Simulation summary

tetragonal La5AsSe4 (space group #139) | r2SCAN+rVV10 | unscreened plasma energy of free electrons: 4.66 eV | least unscreened plasma energy over polarisations: 4.27 eV | lowest plasmon: 11.29 eV | sunlight absorbed by an opaque piece: 51 % | daylight through a 10 nm film: 69 % | width of hyperbolic range: 0.00 eV
ScTa2Ir9 (space group P4/mmm) | r²SCAN | unscreened plasma energy of free electrons: 5.23 eV | least unscreened plasma energy over polarisations: 4.96 eV | lowest plasmon: 13.96 eV | sunlight absorbed by an opaque piece: 41 % | daylight through a 10 nm film: 16 % | width of hyperbolic range: 0.00 eV
trigonal Sn2Nb4CN (space group #164) | r²SCAN | unscreened plasma energy of free electrons: 5.32 eV | least unscreened plasma energy over polarisations: 4.23 eV | lowest plasmon: 18.09 eV | plasmonic quality −ε1/ε2 at 633 nm: 0.31 | sunlight absorbed by an opaque piece: 38 % | daylight through a 10 nm film: 27 %
monoclinic Ag5Cu (space group #8) | r²SCAN | unscreened plasma energy of free electrons: 8.56 eV | least unscreened plasma energy over polarisations: 8.45 eV | plasmonic quality −ε1/ε2 at 633 nm: 4.3 | sunlight absorbed by an opaque piece: 13 % | daylight through a 10 nm film: 51 % | width of hyperbolic range: 0.00 eV
orthorhombic Ru3NbTi4 (space group #47) | r²SCAN | unscreened plasma energy of free electrons: 5.19 eV | least unscreened plasma energy over polarisations: 4.19 eV | lowest plasmon: 11.04 eV | sunlight absorbed by an opaque piece: 39 % | daylight through a 10 nm film: 13 % | width of hyperbolic range: 0.00 eV
Zr12TaIn3 (space group P4/mmm) | r²SCAN | unscreened plasma energy of free electrons: 2.56 eV | least unscreened plasma energy over polarisations: 2.35 eV | lowest plasmon: 16.15 eV | plasmonic quality −ε1/ε2 at 633 nm: 0.19 | sunlight absorbed by an opaque piece: 37 % | daylight through a 10 nm film: 22 %
hexagonal Ru3Zr3SiP2 (space group #189) | r²SCAN | unscreened plasma energy of free electrons: 3.41 eV | least unscreened plasma energy over polarisations: 2.57 eV | lowest plasmon: 20.83 eV | sunlight absorbed by an opaque piece: 47 % | daylight through a 10 nm film: 17 % | width of hyperbolic range: 0.00 eV
hexagonal Sn2Pd3Y (space group #194) | r²SCAN | unscreened plasma energy of free electrons: 5.02 eV | least unscreened plasma energy over polarisations: 4.75 eV | lowest plasmon: 12.50 eV | plasmonic quality −ε1/ε2 at 633 nm: 0.30 | sunlight absorbed by an opaque piece: 39 % | daylight through a 10 nm film: 35 %
cubic Ni20Ta3B6 (space group #225) | r²SCAN | unscreened plasma energy of free electrons: 2.44 eV | lowest plasmon: 20.63 eV | sunlight absorbed by an opaque piece: 42 % | daylight through a 10 nm film: 19 % | mean interband ε2 from 800 to 2500 nm: 43
monoclinic AlPt2Pd8 (space group #12) | r²SCAN | unscreened plasma energy of free electrons: 4.12 eV | least unscreened plasma energy over polarisations: 3.80 eV | plasmonic quality −ε1/ε2 at 633 nm: 0.85 | sunlight absorbed by an opaque piece: 26 % | daylight through a 10 nm film: 22 % | width of hyperbolic range: 0.00 eV
orthorhombic Ag2Pd2Y3 (space group #65) | r²SCAN | unscreened plasma energy of free electrons: 4.25 eV | least unscreened plasma energy over polarisations: 3.76 eV | lowest plasmon: 11.14 eV | plasmonic quality −ε1/ε2 at 633 nm: 0.35 | sunlight absorbed by an opaque piece: 42 % | daylight through a 10 nm film: 42 %
tetragonal In3Lu5O (space group #140) | r²SCAN | unscreened plasma energy of free electrons: 1.64 eV | least unscreened plasma energy over polarisations: 1.53 eV | lowest plasmon: 13.54 eV | plasmonic quality −ε1/ε2 at 633 nm: 0.30 | sunlight absorbed by an opaque piece: 43 % | daylight through a 10 nm film: 32 %
Mg7In2Al2 (space group C2/m) | r²SCAN | unscreened plasma energy of free electrons: 6.11 eV | least unscreened plasma energy over polarisations: 5.64 eV | lowest plasmon: 11.74 eV | plasmonic quality −ε1/ε2 at 633 nm: 2.1 | sunlight absorbed by an opaque piece: 14 % | daylight through a 10 nm film: 17 %
orthorhombic AlAg5La6 (space group #65) | r²SCAN | unscreened plasma energy of free electrons: 3.05 eV | lowest plasmon: 10.97 eV | plasmonic quality −ε1/ε2 at 633 nm: 0.37 | sunlight absorbed by an opaque piece: 41 % | daylight through a 10 nm film: 33 % | width of hyperbolic range: 0.00 eV
cubic FeMnSr2O6 (space group #225) | r2SCAN+U | unscreened plasma energy of free electrons: 3.23 eV | lowest plasmon: 1.52 eV | width of clear window above plasmon: 0.00 eV | sunlight absorbed by an opaque piece: 66 % | daylight through a 10 nm film: 72 % | mean interband ε2 from 800 to 2500 nm: 4.7
orthorhombic EuLiGe2 (space group #62) | r²SCAN | unscreened plasma energy of free electrons: 1.77 eV | least unscreened plasma energy over polarisations: 1.39 eV | lowest plasmon: 13.94 eV | sunlight absorbed by an opaque piece: 59 % | daylight through a 10 nm film: 35 % | width of hyperbolic range: 0.00 eV
tetragonal Pt8Mg2Sb (space group #123) | r²SCAN | unscreened plasma energy of free electrons: 4.59 eV | least unscreened plasma energy over polarisations: 4.03 eV | lowest plasmon: 20.52 eV | plasmonic quality −ε1/ε2 at 633 nm: 0.47 | sunlight absorbed by an opaque piece: 32 % | daylight through a 10 nm film: 16 %
Hf2V3Ru (space group R-3m) | r²SCAN | unscreened plasma energy of free electrons: 3.31 eV | least unscreened plasma energy over polarisations: 3.12 eV | lowest plasmon: 9.31 eV | plasmonic quality −ε1/ε2 at 633 nm: 0.27 | sunlight absorbed by an opaque piece: 36 % | daylight through a 10 nm film: 14 %
hexagonal Rh3Sc3Ge2Si (space group #189) | r²SCAN | unscreened plasma energy of free electrons: 4.22 eV | least unscreened plasma energy over polarisations: 1.57 eV | lowest plasmon: 7.66 eV | sunlight absorbed by an opaque piece: 44 % | daylight through a 10 nm film: 32 % | width of hyperbolic range: 0.62 eV
tetragonal GaCuTi2 (space group #123) | r²SCAN | unscreened plasma energy of free electrons: 4.72 eV | least unscreened plasma energy over polarisations: 3.75 eV | lowest plasmon: 15.90 eV | sunlight absorbed by an opaque piece: 44 % | daylight through a 10 nm film: 27 % | width of hyperbolic range: 0.00 eV
Sc5NiIn4 (space group P4/mmm) | r²SCAN | unscreened plasma energy of free electrons: 4.00 eV | least unscreened plasma energy over polarisations: 3.50 eV | lowest plasmon: 13.05 eV | sunlight absorbed by an opaque piece: 47 % | daylight through a 10 nm film: 27 % | width of hyperbolic range: 0.00 eV
hexagonal RuCaB (space group #187) | r²SCAN | unscreened plasma energy of free electrons: 5.67 eV | least unscreened plasma energy over polarisations: 2.77 eV | lowest plasmon: 8.76 eV | interband onset: 0.90 eV | sunlight absorbed by an opaque piece: 47 % | daylight through a 10 nm film: 23 %
orthorhombic CuY2Ge3 (space group #25) | r²SCAN | unscreened plasma energy of free electrons: 4.04 eV | least unscreened plasma energy over polarisations: 3.50 eV | lowest plasmon: 15.20 eV | plasmonic quality −ε1/ε2 at 633 nm: 0.01 | sunlight absorbed by an opaque piece: 45 % | daylight through a 10 nm film: 24 %
monoclinic SnIn5 (space group #12) | r²SCAN | unscreened plasma energy of free electrons: 9.00 eV | least unscreened plasma energy over polarisations: 8.44 eV | lowest plasmon: 11.56 eV | plasmonic quality −ε1/ε2 at 633 nm: 1.2 | sunlight absorbed by an opaque piece: 15 % | daylight through a 10 nm film: 12 %
hexagonal RuFe3Zr2 (space group #194) | r²SCAN | unscreened plasma energy of free electrons: 2.81 eV | least unscreened plasma energy over polarisations: 2.40 eV | lowest plasmon: 17.42 eV | plasmonic quality −ε1/ε2 at 633 nm: 0.03 | sunlight absorbed by an opaque piece: 40 % | daylight through a 10 nm film: 17 %
orthorhombic PdSiTe4 (space group #36) | r2SCAN+rVV10 | unscreened plasma energy of free electrons: 1.49 eV | least unscreened plasma energy over polarisations: 1.19 eV | lowest plasmon: 16.80 eV | sunlight absorbed by an opaque piece: 45 % | daylight through a 10 nm film: 21 % | width of hyperbolic range: 0.00 eV
orthorhombic RhNi2Y6 (space group #71) | r²SCAN | unscreened plasma energy of free electrons: 1.73 eV | least unscreened plasma energy over polarisations: 1.51 eV | lowest plasmon: 12.36 eV | plasmonic quality −ε1/ε2 at 633 nm: 0.06 | sunlight absorbed by an opaque piece: 44 % | daylight through a 10 nm film: 24 %
Sr2AuGe2Si (space group Fmmm) | r²SCAN | unscreened plasma energy of free electrons: 1.79 eV | least unscreened plasma energy over polarisations: 1.41 eV | lowest plasmon: 12.93 eV | sunlight absorbed by an opaque piece: 57 % | daylight through a 10 nm film: 25 % | width of hyperbolic range: 0.00 eV
orthorhombic Sn2Cu4Sc3Si2 (space group #71) | r²SCAN | unscreened plasma energy of free electrons: 3.08 eV | least unscreened plasma energy over polarisations: 2.36 eV | lowest plasmon: 15.59 eV | sunlight absorbed by an opaque piece: 49 % | daylight through a 10 nm film: 21 % | width of hyperbolic range: 0.00 eV
ScNiRuZn (space group Pmmm) | r²SCAN | unscreened plasma energy of free electrons: 4.51 eV | least unscreened plasma energy over polarisations: 3.95 eV | lowest plasmon: 13.97 eV | plasmonic quality −ε1/ε2 at 633 nm: 0.05 | sunlight absorbed by an opaque piece: 44 % | daylight through a 10 nm film: 21 %
SrMgPt2Sn (space group I-4m2) | r²SCAN | unscreened plasma energy of free electrons: 5.13 eV | least unscreened plasma energy over polarisations: 4.66 eV | lowest plasmon: 12.29 eV | plasmonic quality −ε1/ε2 at 633 nm: 0.82 | sunlight absorbed by an opaque piece: 38 % | daylight through a 10 nm film: 46 %
tetragonal Sn2InPdBa (space group #107) | r²SCAN | unscreened plasma energy of free electrons: 4.00 eV | lowest plasmon: 11.29 eV | plasmonic quality −ε1/ε2 at 633 nm: 0.27 | sunlight absorbed by an opaque piece: 37 % | daylight through a 10 nm film: 33 % | width of hyperbolic range: 0.00 eV